Calculated properties

## the reaction SiCl2CH3* → CH3* + SiCl2* on Si-terminated TiSi(210) (axes b < c < a)
r2SCAN+rVV10//rev-vdW-DF2 results
remark: not checked against measurements
reaction energy relative to isolated adsorbed species, without coadsorbate interactions: 0.81 eV

## W segregant at the Ta-terminated Mo(110)/WC-type TaN(0001) coincidence interface, one impurity atom per 1.05 nm², near-coincidence match of 15:14 surface cells, in-plane rotation 0.4°, misfit accommodated by straining TaN 1.4% and -0.7%
RPBE results
remark: the same calculation in r2SCAN missed its lab check; an idealized interface, with no sites tried inside the TaN
Rice-Wang change in cleavage work per impurity atom (negative when embrittling), impurity left on the TaN side of the cleaved interface: 1.54 eV

## polar orthorhombic (Pca21) Hf0.5Zr0.5O2 with Sc on 6.25% of the cation sites and compensating vacancies on 1.56% of the O sites, (111) film at +3% biaxial strain, one quasi-random Hf15Zr15Sc2O63 cell, uniform polarization reversal with oxygen crossing the cation planes, through Pbcm
r2SCAN+rVV10 results
average anion displacement during polarization switching, measured against the cations: 0.803 Å
path-averaged Z* per anion: -2.02 e

## interstitial H near the interface of pseudomorphic Si₀.₇₅Ge₀.₂₅ on Si(001), bonded to 2 Si (charge +1) or 1 Si (charge -1), 6.8 Å into Si from interface 1
HSE06 results
remark: one site in one model
net spin moment of the cell at charge 0: 1 μB
H–Si bond length, the shortest bond of the H atom, in charge state 0: 1.623 Å
IAO charge of the H atom, charge state 0: -0.11 e
maximum on-site spin moment from Hirshfeld partitioning, on Si, charge state 0: 0.17 μB

## bare C54-TiSi₂(001) slab, reaction [C4H9S]* + Ru(tmm)(CO)3 → [C4H9S]Ru(tmm)(CO)2* + CO (Ru(tmm)(CO)3 = tricarbonyl(trimethylenemethane)ruthenium) at a full inhibitor layer of butanethiol (bound by BuSH → C4H9S* + H*; 5.1 per nm²), 1.57 nm² surface unit cell, gas-phase pressure of 10 Pa
transition-state theory on r2SCAN+rVV10 results
remark: not checked against measurements; a structure isn't fully relaxed; from a constrained structure, not a true saddle; the final products' energy is unknown; the slab has a lower form; with estimated vibrations
log10 of the net rate per site in s⁻¹ at 150 °C, ignoring competing reactions: -53.6
log10 of the net rate per site in s⁻¹ at 250 °C, ignoring competing reactions: -43.8
log10 of the net rate per site in s⁻¹ at 350 °C, ignoring competing reactions: -37.1

## gas-phase ion-pair formation e⁻ + WCl5(NCMe) → WCl5⁻ + MeCN⁺ + e⁻, NCMe: acetonitrile
PBE0-D3(BJ)//ωB97X-D3(BJ) results
remark: not checked against measurements
thermodynamic threshold energy at 0 K: 9.34 eV

## Ga₂O₃ in the amorphous phase, O atom (neighbours Ga at 1.78 Å (which has 4 O), Ga at 1.81 Å (4 O); 3.04 Å from the defect) at an O vacancy holding one H (charge -1; as H on metal; the missing O was bonded to 3 Ga; nearest metals Ga at 1.1 Å, Ga at 1.6 Å, Ga at 2.5 Å, Ga at 3.1 Å and Ga at 3.4 Å)
HSE06 on r2SCAN geometries results
remark: such values missed their lab check; a learned potential made the glass; metals trap two of the electrons, and in HSE06 such forms are almost never as stable as charge +1; the sign means little, as η is near 1
¹⁷O quadrupolar coupling constant C_Q: 5.46 MHz
η (EFG): 0.97

## Al(C₂H₅)/γ-TiAl(110) (Al-terminated)
rev-vdW-DF2 results
remark: this method missed its lab check
formation energy E_f with respect to solid aluminum and gaseous CH₄ and H₂: 0.44 eV

## neutral loss of NSi₂H₆ on electron ionization of gaseous InCl₂(NSi₂H₆) (products: InCl₂⁺ + NSi₂H₆ + 2 e⁻)
r2SCAN-D4//ωB97X-D3(BJ) results
remark: not checked against measurements
thermodynamic threshold energy at 0 K: 11.15 eV

## N vacancy near the interface of Si₃N₄ on the polar faces of Al₀.₂₅Ga₀.₇₅N, 3.3 Å into the Al₀.₂₅Ga₀.₇₅N from interface 2 (N-face (0001̄) Al₀.₂₅Ga₀.₇₅N against Si₃N₄), site bonded to 1 Al + 3 Ga
HSE06 results
remark: one site in one model; this method missed its lab check
E_t − E_v (+1/-1), Al₀.₂₅Ga₀.₇₅N: 2.90 eV
E_CBM(Al₀.₂₅Ga₀.₇₅N) − ε(+1/-1): 0.82 eV
(+1/-1) charge transition level above the VBM of amorphous Si₃N₄: 2.46 eV
E_c − E(+1/-1), amorphous Si₃N₄: 1.98 eV

## the asymmetric 48.6° grain boundary (2 -5 0)/(-14 -1 8) (Σ87) in bcc Mo
r2SCAN results
excess volume per area, ΔV/A: 0.27 Å
nearest-neighbor Mo-Mo distance (shortest): 2.39 Å

## reduced-density amorphous InGaZnO₄ (ρ = 5.53 g cm⁻³), O atom (neighbours Ga at 1.83 Å (which has 4 O), Ga at 1.88 Å (4 O), Zn at 2.07 Å (5 O); 3.77 Å from the defect) at an O vacancy (charge 0; the missing O was bonded to 1 In, 2 Ga and 1 Zn; nearest metals Zn at 1.5 Å, Ga at 1.7 Å, Ga at 2.3 Å, In at 2.4 Å and Ga at 3.7 Å)
r2SCAN with a full core hole results
remark: such values missed their lab check; a learned potential made the glass
O K-edge XAS onset shift vs. the same atom in the defect-free structure: -0.50 eV
ΔE_centroid (O K-edge XAS, relative to the same atom without the defect): 0.08 eV